DFT results

aluminum nitride AlN, P atom occupying a N lattice site (P<sub>N</sub>), total magnetic moment 1 μB for q = +3 and 0 μB for q = +2 | HISS (remark: the same atoms are lower as another defect; such barriers missed their lab check, and real ones can be far lower) | classical capture barrier from the configuration-coordinate curves (hole capture at charge +2) 0.02 eV | Marcus capture barrier (hole capture at charge +2) 0.02 eV
monoclinic HfO<sub>2</sub>, C–La complex (C<sub>O</sub>–La<sub>Hf</sub>), 4-coordinate O site, mean O–Hf bond length 2.20 Å, spin-only moments 1 μB (charge 0) and 0 μB (charge -1) | DFT-r2SCAN (remark: the host also self-traps holes; such barriers missed their lab check, and real ones can be far lower) | classical capture barrier from the configuration-coordinate curves (hole capture at charge -1) 0.53 eV | Marcus capture barrier (hole capture at charge -1) 0.48 eV